crystal, space group, case, theory, remark, ΔE_sub [eV]
Sn2Si3C2Ge3, I-4m2, "Ga_Si defect (next to 4 C), 1 of 15 replaced", SevenNet-l3i5 (machine-learned potential), -, 0.01
Nb2Pt9Au, P4/mmm, "Ta substituting for Nb, 1 in 8", optPBE-vdW, doubtful: it includes the strain energy of another functional's geometry, -0.20
Sr5Ge3, I4/mcm, "Si substituting for Ge (8-fold site), 1 in 12", rVV10, doubtful: it includes the strain energy of another functional's geometry, 0.61
Ti2Pt9Ge, P4/mmm, "Cu_Pt defect (site 1 of 4), 1 of 18 replaced", PBEsol, -, 0.30
SrPtAs, I41md, "Y substituting for Sr, 1 in 10", MACE-MPA-0 (machine-learned potential), -, -0.43
Cd2GeSiP4, I-4, "Hg_Cd defect (site 2 of 2), 1 of 10 replaced", PET-OMat-S (machine-learned potential), -, 0.59
YSc2In3Te6, C2/m, "I_Te defect (site 1 of 2), 1 of 18 replaced", r2SCAN+rVV10+SOC, doubtful: it includes the strain energy of another functional's geometry, 0.35
Bi12SnO20, I23, "Se_O defect (3-fold site), 1 of 20 replaced", MACE-MPA-0+D3(BJ) (machine-learned potential), -, 2.31
omega-tungsten diboride, -, "Se_B defect (site 3 of 3), 1 of 32 replaced", MS1, doubtful: it includes the strain energy of another functional's geometry, 4.66
wurtzite BP, P63mc, "As substituting for B, 1 in 24", HSE06, -, 5.11
LaRhAl5, P4/mmm, "Hg_Al defect (3-fold site), 1 of 20 replaced", mBEEF, doubtful: it includes the strain energy of another functional's geometry, 0.74
Ni3GeS4, I-42m, "Al_Ni defect (site 1 of 2), 1 of 12 replaced", BEEF-vdW, doubtful: it includes the strain energy of another functional's geometry, -1.12